DFT results

Q: What does PET-OMAD-S (machine-learned potential) give for AgCu2Sn2 (space group C2/m)?
A: The average volume per atom is 17.5 Å³ per atom.

Task: estimate the r²SCAN result for the (0 1 0) Nb2VSn surface (space group Ama2) (film 3.7 angstroms in thickness).
Answer: electronic DOS in a window of about ±0.2 eV centered on the Fermi energy 0.959 states/eV per atom

Task: estimate the r²SCAN result for the neutral Ag vacancy (next to 1 Bi, 3 In and 10 Li) in Li4Ag2InBi (space group R3m) (cell size N_atoms = 32).
Answer: electronic DOS in a window of about ±0.4 eV centered on the Fermi energy 0.254 states/eV per atom

Task: estimate the GGA-PBE result for the (11-20) Hf3ZrN4 surface (space group R-3m) (film 6.4 angstroms in thickness).
Answer: workfunction 3.45 eV